We ran r2SCAN on tetragonal AlGaAu2Ba (#119) and found that its distance between the nearest gold and aluminum atoms is 2.61 Å, its distance between the nearest gold and gallium atoms is 2.61 Å and its distance between the nearest barium and gold atoms is 3.55 Å.
We ran r2SCAN+rVV10 on C18H17BrN2O2 (P21) and found that its distance between the nearest hydrogen and oxygen atoms is 0.98 Å, its distance between the nearest hydrogen and nitrogen atoms is 1.02 Å, its distance between the nearest carbon and hydrogen atoms is 1.08 Å, its distance between the nearest carbon and oxygen atoms is 1.24 Å, its distance between the nearest carbon and nitrogen atoms is 1.33 Å and its C–C nearest-neighbor distance is 1.38 Å.
We ran r2SCAN+rVV10 on rhombohedral Mn2Te2Se (#166) and found that its distance between the nearest manganese and selenium atoms is 2.71 Å and its distance between the nearest manganese and tellurium atoms is 2.71 Å.
When tetragonal Cu2Tl2KF7 (#139) is calculated with r2SCAN+U, the distance between the nearest copper and fluorine atoms is 1.88 Å, the distance between the nearest potassium and fluorine atoms is 2.81 Å and the distance between the nearest thallium and fluorine atoms is 2.84 Å.
We ran r2SCAN on orthorhombic GaIrEr (#62) and found that its distance between the nearest iridium and gallium atoms is 2.58 Å and its distance between the nearest erbium and iridium atoms is 2.83 Å.
When Ag5MnSe5 (C2/m) is calculated with r2SCAN, the distance between the nearest manganese and selenium atoms is 2.53 Å and the distance between the nearest silver and selenium atoms is 2.56 Å.
We ran r2SCAN+rVV10 on ZnBeTe2 (Cm) and found that its distance between the nearest beryllium and tellurium atoms is 2.43 Å and its distance between the nearest zinc and tellurium atoms is 2.61 Å.
We ran r2SCAN on orthorhombic NaSi6 (#63) and found that its Si–Si nearest-neighbor distance is 2.36 Å and its distance between the nearest sodium and silicon atoms is 3.19 Å.
When Cs6Ag2Br3Cl (C2/m) is calculated with r2SCAN+rVV10, the distance between the nearest cesium and chlorine atoms is 3.53 Å, the distance between the nearest cesium and bromine atoms is 3.56 Å and the distance between the nearest cesium and silver atoms is 3.67 Å.
When rhombohedral Ru2NiY4 (#166) is calculated with r2SCAN, the distance between the nearest yttrium and ruthenium atoms is 2.89 Å and the distance between the nearest yttrium and nickel atoms is 2.93 Å.
We ran r2SCAN on Y2Rh5Zn2In (P4/mbm) and found that its distance between the nearest rhodium and zinc atoms is 2.48 Å, its distance between the nearest yttrium and zinc atoms is 2.74 Å and its distance between the nearest rhodium and indium atoms is 2.78 Å.
When orthorhombic Co2CuAgF8 (#65) is calculated with r2SCAN+U, the distance between the nearest copper and fluorine atoms is 1.93 Å, the distance between the nearest cobalt and fluorine atoms is 2.01 Å and the distance between the nearest silver and fluorine atoms is 2.17 Å.
When orthorhombic Au2CaSb (#47) is calculated with r2SCAN, the Au–Au nearest-neighbor distance is 2.69 Å, the distance between the nearest gold and antimony atoms is 2.80 Å and the distance between the nearest calcium and gold atoms is 3.22 Å.
We ran r2SCAN+U on Ca2MnTiO6 (I4/m) and found that its distance between the nearest manganese and oxygen atoms is 1.89 Å, its distance between the nearest titanium and oxygen atoms is 1.94 Å and its distance between the nearest calcium and oxygen atoms is 2.42 Å.
When monoclinic MoPmBa2O6 (#12) is calculated with r2SCAN+U, the distance between the nearest molybdenum and oxygen atoms is 1.91 Å, the distance between the nearest promethium and oxygen atoms is 2.31 Å and the distance between the nearest barium and oxygen atoms is 2.77 Å.
We ran r2SCAN+rVV10 on orthorhombic NpAgBaSe3 (#63) and found that its distance between the nearest silver and selenium atoms is 2.63 Å, its distance between the nearest neptunium and selenium atoms is 2.95 Å and its distance between the nearest barium and selenium atoms is 3.22 Å.
We ran r2SCAN on tetragonal Fe4TaTi5 (#123) and found that its distance between the nearest titanium and iron atoms is 2.54 Å and its distance between the nearest titanium and tantalum atoms is 2.88 Å.
When AgCoRhF6 (P312) is calculated with r2SCAN+U, the distance between the nearest rhodium and fluorine atoms is 1.99 Å, the distance between the nearest cobalt and fluorine atoms is 2.05 Å and the distance between the nearest silver and fluorine atoms is 2.43 Å.
When Sn4TeSe2S (P2/m) is calculated with r2SCAN+rVV10, the distance between the nearest tin and selenium atoms is 2.95 Å, the distance between the nearest tin and sulfur atoms is 2.97 Å and the distance between the nearest tin and tellurium atoms is 3.08 Å.
We ran r2SCAN on trigonal PdAgIO6 (#163) and found that its distance between the nearest iodine and oxygen atoms is 1.91 Å, its distance between the nearest palladium and oxygen atoms is 2.01 Å and its distance between the nearest silver and oxygen atoms is 2.39 Å.
We ran r2SCAN on monoclinic Au6Pd2Zr (#12) and found that its distance between the nearest zirconium and palladium atoms is 2.83 Å, its distance between the nearest palladium and gold atoms is 2.84 Å and its Au–Au nearest-neighbor distance is 2.85 Å.
We ran r2SCAN+rVV10 on orthorhombic RbGeBr3 (#33) and found that its distance between the nearest germanium and bromine atoms is 2.53 Å and its distance between the nearest rubidium and bromine atoms is 3.48 Å.
We ran r2SCAN on monoclinic Zn2Pt8Fe (#12) and found that its distance between the nearest platinum and zinc atoms is 2.65 Å and its distance between the nearest iron and platinum atoms is 2.68 Å.
When MgNi4As2 (P42/mnm) is calculated with r2SCAN, the distance between the nearest nickel and arsenic atoms is 2.31 Å and the distance between the nearest magnesium and arsenic atoms is 2.76 Å.
We ran r2SCAN on ScPd3Ga2 (P63/mmc) and found that its distance between the nearest palladium and gallium atoms is 2.53 Å and its distance between the nearest scandium and palladium atoms is 2.87 Å.
We ran r2SCAN on Ca2CuAlO5 (Ima2) and found that its distance between the nearest aluminum and oxygen atoms is 1.75 Å, its distance between the nearest copper and oxygen atoms is 1.93 Å and its distance between the nearest calcium and oxygen atoms is 2.30 Å.
We ran r2SCAN+U on FeSO4·2H2O (Pccn) and found that its distance between the nearest hydrogen and oxygen atoms is 0.96 Å, its distance between the nearest sulfur and oxygen atoms is 1.47 Å and its distance between the nearest iron and oxygen atoms is 2.06 Å.
When cubic Au3Pr3Sb4 (#220) is calculated with r2SCAN+rVV10, the distance between the nearest gold and antimony atoms is 2.83 Å and the distance between the nearest praseodymium and gold atoms is 3.09 Å.
When rhombohedral C12H28Br12Cu6N4Pb (#148) is calculated with r2SCAN+rVV10, the distance between the nearest nitrogen and hydrogen atoms is 1.03 Å, the distance between the nearest hydrogen and carbon atoms is 1.09 Å, the distance between the nearest copper and bromine atoms is 2.44 Å and the distance between the nearest lead and bromine atoms is 3.01 Å.
We ran r2SCAN on austinite CaZnAsO5H and found that its distance between the nearest hydrogen and oxygen atoms is 0.98 Å, its distance between the nearest arsenic and oxygen atoms is 1.69 Å, its distance between the nearest zinc and oxygen atoms is 1.94 Å and its distance between the nearest calcium and oxygen atoms is 2.31 Å.
We ran r2SCAN on tetragonal Al2Ir2Sr (#139) and found that its distance between the nearest iridium and aluminum atoms is 2.54 Å and its distance between the nearest strontium and iridium atoms is 3.23 Å.
We ran r2SCAN on trigonal RhAlPtO6 (#163) and found that its distance between the nearest aluminum and oxygen atoms is 1.88 Å, its distance between the nearest platinum and oxygen atoms is 1.98 Å and its distance between the nearest rhodium and oxygen atoms is 1.98 Å.